Simulation summary

## Ra2ScCuO4 (P4/mmm), Sn-on-Sc substitution (Sn_Sc), 1 out of 4
HSE06 results
computed widest DOS gap near the Fermi level EF: 3.610 eV
computed HOMO-LUMO energy gap ΔEHL: 0.000 eV

## ordered Zr0.5Ti0.5N (I41/amd), neutral Zr-on-Ti antisite (Zr_Ti), 32 atoms per supercell
HSE06 results
density of states within about 0.4 eV of the Fermi energy: 0.338 states/eV per atom

## Cu4Ge2Se5S (P1)
TM results
remark: doubtful: it includes the strain energy of another functional's geometry
formation enthalpy: -0.17 eV/atom

## Zr3PdCu2Al3 (P31m)
HISS results
density of states within about 0.4 eV of the Fermi energy: 0.374 states/eV per atom